| Crystal | System | Theory | Remark | Result |
|---|---|---|---|---|
| Pd in place of one Mo atom 2.4 Å below the Si-terminated hexagonal MoSi2(10-11) surface | - | BEEF-vdW on rescaled rev-vdW-DF2 geometries | the same calculation in rev-vdW-DF2 missed its lab check on pure metals | Pd-for-Mo substitution energy vs. solid palladium and molybdenum 0.88 eV; segregation energy E_seg with respect to the same type of site at a depth of 4.6 Å (negative if this site is favoured) -0.65 eV |
| single Sn-for-Si substitution 4.6 Å deep in the Si/Ti-terminated C54-TiSi2(131) slab | axes a < b < c | RPBE on rescaled rev-vdW-DF2 geometries | the same calculation in rev-vdW-DF2 missed its lab check on pure metals | substitution energy E_sub (Sn from solid α-Sn, Si to solid Si) 1.43 eV |